TiVCN (R3m), -2% [1-100] uniaxial strain by GFN1-xTB (tight binding) => E_strain 3.038 meV per atom, σ (uniaxial, tension positive) -6.271 GPa
zinc-blende InN, +1.5% [110] uniaxial strain by PET-OMat-S (machine-learned potential) => E_strain 1.783 meV per atom, σ (uniaxial, tension positive) 2.299 GPa
TiSiO4 (C2), +2% biaxial strain in the (010) plane, other dimensions held by MACE-MPA-0 (machine-learned potential) => E_strain 4.504 meV per atom, average in-plane stress (σ_xx + σ_yy)/2 (tensile > 0) 2.273 GPa
TiZrPb₂O₆ (P4mm), -0.5% [110] uniaxial strain by CHGNet 0.3.0 (machine-learned potential) => E_strain 0.132 meV per atom, σ (uniaxial, tension positive) -0.613 GPa
Sn₂TiS₄Se₂ (P3m1), +2.25% shear deformation between [1-100] and [0001] by PET-MAD-S 1.6+D3(BJ) (machine-learned potential) => E_strain 0.354 meV per atom, τ_shear 0.236 GPa
WMo3Se2Te6 (Pm), +0.5% biaxial strain in the (001) plane by rev-vdW-DF2 => E_strain 0.545 meV per atom, average in-plane stress (σ_xx + σ_yy)/2 (tensile > 0) 0.799 GPa
B1 GaN, -0.8% [111] uniaxial strain by PET-MAD-S 1.6+D3(BJ) (machine-learned potential) => E_strain 1.032 meV per atom, σ (uniaxial, tension positive) -4.316 GPa
ordered Sc₀.₅Ga₀.₅N (P4/mmm), -0.8% [100] uniaxial strain by DFT-LDA => E_strain 0.813 meV per atom, σ (uniaxial, tension positive) -3.199 GPa
ScInN2 (P4/mmm), +1% uniaxial strain along [110] by LAK => E_strain 0.651 meV per atom, σ (uniaxial, tension positive) 2.235 GPa
ordered Hf₀.₅Zr₀.₅N (P4/mmm), (001) biaxial strain, ε_∥ = -3%, ε_⊥ = 0 by PET-MAD-S 1.6 (machine-learned potential) => E_strain 43.31 meV per atom, average in-plane stress (σ_xx + σ_yy)/2 (tensile > 0) -21.25 GPa
vacancy-ordered double perovskite Cs₂TeI₆, +3.6% shear deformation between [110] and [001] by PET-OMat-S (machine-learned potential) => E_strain 1.170 meV per atom, τ_shear 0.189 GPa
wurtzite AlAs (P63mc), +3% biaxial strain in the (0001) plane by GFN1-xTB (tight binding) => E_strain 15.73 meV per atom, average in-plane stress (σ_xx + σ_yy)/2 (tensile > 0) 3.661 GPa